compound & system & functional & max. bond angle H-B-N [degrees] \\
\hline
gaseous BH3(NHMe2)⁺ & doublet, cation of: (dimethylamine)trihydridoboron & ωB97X-D3(BJ) & 119 \\